Simulation summary

PBEsol gives a neutral missing Ti atom (VTi) (site 1 of 4) in C1 N3 Ti8 in P4̄m2, tetragonal (24-site supercell) a density of states within about 0.4 eV of the Fermi level of 0.670 states/eV per atom.
r²SCAN predicts that Cr1 N4 Ti3 in Pmmm, orthorhombic has a density of states within about 0.4 eV of the Fermi level of 0.413 states/eV per atom, a spin polarisation near the Fermi level of 7.09 % and a largest spin moment on one atom of 2.513 μB.
MACE-MPA-0 (machine-learned potential) gives La1 Si4 Sr1 in I4̄m2, tetragonal a lowest optical phonon at the zone centre (negative if imaginary) of 102.1 cm⁻¹.
LDA gives the Cd3 Se1 Te4 Zn2(100) surface in I4̄m2, tetragonal (film 8.8 angstroms in thickness) an electron affinity of 4.11 eV.
PET-OMat-S+D3(BJ) (machine-learned potential) predicts that a neutral missing H atom (VH) in Cr1 H6 K2 Na1 in Fm3̄m, cubic (supercell size: 30 atoms, reference: pure elements) has a formation energy of 1.11 eV.
vdW-DF-C09 predicts that a neutral O interstitial defect (Oᵢ) in Ag3 Al1 Ca2 Ga4 in P4̄m2, tetragonal (supercell size: 30 atoms, reference: pure elements) (remark: doubtful: it includes the strain energy of another functional's geometry) has a formation energy of -3.38 eV.
BEEF-vdW predicts that Ag1 Al2 Li1 Se4 in I4̄, tetragonal has a hole mass (harmonic mean over directions) of 1.533 m_e.
r²SCAN gives Rh replacing Ir (RhIr) in Cu1 Ir2 Zn5 in I4/mmm, tetragonal (substituted fraction x = 1/8) a density of states within about 0.4 eV of the Fermi level of 0.322 states/eV per atom.
HSE06 predicts that Ni1 Pt3 in P6̄m2, hexagonal has a density of states within about 0.4 eV of the Fermi level of 0.511 states/eV per atom, a spin polarisation near the Fermi level of -6.64 % and a largest spin moment on one atom of 1.360 μB.
r²SCAN+SOC gives a neutral Sb vacancy in AuBi2Sb in R-3m (28-atom cell) a density of states within about 0.4 eV of the Fermi level of 0.473 states/eV per atom.
r²SCAN+rVV10 predicts that Ag2 F4 O1 Ru1 S1 in Cm, monoclinic (remark: doubtful) has an electron effective mass of 1.27 m_e.
LDA predicts that the F1 H2 K3(100) surface in Immm, orthorhombic (film 5.8 angstroms in thickness) has an ionization potential of 3.21 eV.